r2SCAN+rVV10 predicts that a (110)-oriented VMnAl2 surface (F-43m, cubic) (12.4 Å film) (remark: doubtful) has an electron work function of 4.51 eV.

DFT-HSE06 predicts that a (10-10)-oriented Fe7GaAl4 surface (P-3m1, trigonal) (10.5 Å film) (remark: doubtful) has an electron work function of 4.29 eV.

WC predicts that a (101)-oriented Y5Zn surface (P4/mmm, tetragonal) (10.2 Å film) has an electron work function of 2.29 eV.

optPBE-vdW gives the (100) surface of Hf3RhCo2 (Cmmm) (6.7 Å film) an electron work function of 4.21 eV.